A neutral Pt-on-Al antisite (10-fold site) in PtCuAl4 [R-3m] (24-atom cell, from the pure elements) was studied in SevenNet-l3i5 (machine-learned potential) (remark: doubtful: a label or description may not fit the structure that was computed), where its ΔE<sub>f</sub> equals -0.29 eV.
A neutral Zr vacancy (site 1 of 2) in Zr3GeO8 [Cmmm] (24-atom cell, from the pure elements) was studied in r2SCAN, where its ΔE<sub>f</sub> equals 16.82 eV.
Within SevenNet-l3i5 (machine-learned potential), the neutral v<sub>Al</sub> defect in GaAl<sub>2</sub>La<sub>3</sub>O<sub>9</sub> [P-3m1] (pure-element reservoirs, 45-atom supercell) is found to have a ΔE<sub>f</sub> of 10.77 eV.
Within MACE-MPA-0 (machine-learned potential), the neutral v<sub>Al</sub> defect (site 2 of 2) in aluminum carbide [C2/m] (biaxially strained by +1.2% in the (11-20) plane, supercell of 28 atoms, aluminum-rich) is found to have a ΔE<sub>f</sub> of 3.65 eV.
A neutral O vacancy (site 5 of 8) in Sc3Zn2InO8 [Cm] (28-atom cell, from the pure elements) was studied in SevenNet-0+D3(BJ) (machine-learned potential), where its ΔE<sub>f</sub> equals 4.61 eV.
Within r2SCAN, the neutral N<sub>i</sub> defect in ordered Hf<sub>0.5</sub>Zr<sub>0.5</sub>H<sub>2</sub> [C2/m] (pure-element reservoirs, 24-atom supercell) (remark: doubtful: it includes the strain energy of another functional's geometry) is found to have a ΔE<sub>f</sub> of -0.02 eV.
Within r2SCAN+D4, the neutral v<sub>H</sub> defect (site 1 of 2) in CuH<sub>2</sub>AsO<sub>4</sub> [Pna2<sub>1</sub>] (pure-element reservoirs, 32-atom supercell) (remark: doubtful: it includes the strain energy of another functional's geometry) is found to have a ΔE<sub>f</sub> of 0.79 eV.
Within MACE-MPA-0 (machine-learned potential), a neutral P-on-Be antisite in K4BePAs [R3m] (28-atom cell, from the pure elements) is found to have a ΔE<sub>f</sub> of 0.32 eV.
Within PBEsol, the neutral v<sub>Ni</sub> defect in shandite-type In<sub>2</sub>Ni<sub>3</sub>S<sub>2</sub> (pure-element reservoirs, 28-atom supercell) (remark: doubtful: it includes the strain energy of another functional's geometry) is found to have a ΔE<sub>f</sub> of 1.00 eV.
Within PET-MAD-S 1.6+D3(BJ) (machine-learned potential), a neutral Sc-on-Y antisite in YSc2GaN4 [R3m] (32-atom cell, from the pure elements) is found to have a ΔE<sub>f</sub> of -0.72 eV.
Within r2SCAN, the neutral v<sub>Te</sub> defect (site 2 of 2) in ordered MgSe<sub>0.4</sub>Te<sub>0.6</sub> [C2/m] (pure-element reservoirs, 40-atom supercell) is found to have a ΔE<sub>f</sub> of 3.59 eV.
The neutral Si<sub>W</sub> defect (next to 10 Si) in MoW<sub>2</sub>Ge<sub>2</sub>Si<sub>4</sub> [Cm] (pure-element reservoirs, 27-atom supercell) was studied in r2SCAN+SOC (remark: doubtful: it includes the strain energy of another functional's geometry), where its ΔE<sub>f</sub> equals 5.38 eV.
Within PET-OMat-S (machine-learned potential), the neutral v<sub>Te</sub> defect in NiTeSe [P3m1] (pure-element reservoirs, 27-atom supercell) (remark: doubtful: it includes the strain energy of another functional's geometry) is found to have a ΔE<sub>f</sub> of 0.81 eV.
Within RPBE+D3, the neutral Ga<sub>Sb</sub> defect (site 1 of 5) in ordered Ga<sub>0.6</sub>In<sub>0.4</sub>Sb [R3m] (pure-element reservoirs, 30-atom supercell) (remark: doubtful: it includes the strain energy of another functional's geometry) is found to have a ΔE<sub>f</sub> of 0.89 eV.
Within PBE, a neutral Sn vacancy (site 2 of 2) in CdZnSn2O6 [R3] (40-atom cell, from the pure elements) is found to have a ΔE<sub>f</sub> of 9.47 eV.
The neutral Co<sub>Ni</sub> defect (site 2 of 2) in Ni<sub>4</sub>CoSi<sub>10</sub> [Immm] (pure-element reservoirs, 30-atom supercell) was studied in r2SCAN+rVV10 (remark: doubtful: it includes the strain energy of another functional's geometry), where its ΔE<sub>f</sub> equals -0.60 eV.
Within PBEsol, the neutral O<sub>i</sub> defect in AgMoRb<sub>2</sub>Cl<sub>6</sub> [Fm-3m] (pure-element reservoirs, 30-atom supercell) (remark: doubtful) is found to have a ΔE<sub>f</sub> of 2.56 eV.
The neutral v<sub>N</sub> defect (site 3 of 8) in ordered Si<sub>0.5</sub>Ge<sub>2.5</sub>N<sub>4</sub> [Pm] (pure-element reservoirs, 28-atom supercell) was studied in PBEsol, where its ΔE<sub>f</sub> equals 2.63 eV.
Within SevenNet-0 (machine-learned potential), the neutral v<sub>Sc</sub> defect in Ga<sub>2</sub>InScO<sub>6</sub> [R3] (pure-element reservoirs, 40-atom supercell) is found to have a ΔE<sub>f</sub> of 12.64 eV.
Within LDA, a neutral In vacancy in calcite-type InBO3 [R-3c] (40-atom cell, from the pure elements) (remark: doubtful: it includes the strain energy of another functional's geometry) is found to have a ΔE<sub>f</sub> of 10.16 eV.
Within PBE, a neutral P vacancy (site 3 of 3) in Zn3PbSn2P6 [P-4m2] (24-atom cell, from the pure elements) is found to have a ΔE<sub>f</sub> of 0.55 eV.
The neutral v<sub>C</sub> defect (next to 6 Ta) in tetratantalum hafnium pentacarbide [C2/m] (pure-element reservoirs, 30-atom supercell) was studied in SevenNet-l3i5 (machine-learned potential), where its ΔE<sub>f</sub> equals 0.76 eV.
A neutral O vacancy (site 2 of 6) in Pb3SnTi2O9 [P1] (45-atom cell, from the pure elements) was studied in r2SCAN+rVV10, where its ΔE<sub>f</sub> equals 3.66 eV.
Within r2SCAN, the neutral Zn<sub>Be</sub> defect in Zn<sub>3</sub>BeS<sub>4</sub> [R3m] (pure-element reservoirs, 32-atom supercell) is found to have a ΔE<sub>f</sub> of 0.19 eV.
Within MACE-MPA-0 (machine-learned potential), a neutral As vacancy in Ga2AsBi [P-4m2] (32-atom cell, from the pure elements) is found to have a ΔE<sub>f</sub> of 1.69 eV.
A neutral W vacancy (site 2 of 3) in W3MoSSe7 [P3m1] (36-atom cell, from the pure elements) was studied in PET-OMat-S+D3(BJ) (machine-learned potential), where its ΔE<sub>f</sub> equals 4.28 eV.
The neutral Co<sub>Si</sub> defect in ZrCo<sub>2</sub>Si<sub>2</sub> [I4/mmm] (pure-element reservoirs, 25-atom supercell) was studied in PBEsol, where its ΔE<sub>f</sub> equals 2.21 eV.
A neutral O vacancy (site 4 of 4) in CdSn5O6 [Pmm2] (24-atom cell, from the pure elements) was studied in MACE-MPA-0 (machine-learned potential) (remark: doubtful: it includes the strain energy of another functional's geometry), where its ΔE<sub>f</sub> equals 2.68 eV.
Within PBE, the neutral H<sub>i</sub> defect in B1 scandium nitride (supercell size: 32 atoms, chemical potential limit: Sc-rich) is found to have a ΔE<sub>f</sub> of 0.95 eV.
Within MACE-MPA-0 (machine-learned potential), the neutral v<sub>Zn</sub> defect (site 2 of 4) in Zn<sub>2</sub>MgO<sub>3</sub> [P3m1] (pure-element reservoirs, 36-atom supercell) is found to have a ΔE<sub>f</sub> of 4.39 eV.
Within LDA, a neutral Sn vacancy (next to 6 I) in Sn2BrI3 [P3m1] (24-atom cell, from the pure elements) is found to have a ΔE<sub>f</sub> of 2.19 eV.
Within MACE-MPA-0 (machine-learned potential), the neutral v<sub>Ti</sub> defect in alpha-titanium [P6<sub>3</sub>/mmc] (pure-element reservoirs, 36-atom supercell) is found to have a ΔE<sub>f</sub> of 2.25 eV. In experiments on Ti (P63/mmc), the vacancy formation energy is 1.27 eV.